HgZnS2 in P3m1, +2% biaxial strain in the (11-20) plane by HSE06@PBE → theoretical band gap 1.26 eV
TiS2 in P-3m1, #164, biaxially strained by +2.4% in the (0001) plane by LDA (VWN) → theoretical band gap 0.00 eV; vs measured: unstrained TiS2 (CdI2 type, P-3m1): band gap 0.3 eV (single crystal)
HfZrN2 in C2, #5, fixed HfNbN2 cell by rev-vdW-DF2 → theoretical band gap 0.00 eV
Ir5Sn7 in I4mm, +1.5% uniaxial strain along [001] by DFT-PBE → theoretical band gap 0.00 eV